MgScGaSnN4 [Pm, No. 6] ((100) in-plane biaxial strain of +2.4%) was studied in HSE06+D3(BJ)-ATM, where its computed band gap equals 2.31 eV.
Ni2CuAl3 [Pm, No. 6] ((100) in-plane biaxial strain of -0.75%) was studied in PBEsol, where its computed band gap equals 0.00 eV.